DFT results

[TPSS] scandium aluminate perovskite, Y at the Sc position (Y_Sc), 1/8 substitution (remark: doubtful: it includes the strain energy of another functional's geometry): substitutional energy = -0.09 eV